DFT results

Within DFT-r2SCAN, BaCaAu2Zn2 (P-3m1) is found to have a D(EF) of 0.58 per eV per atom.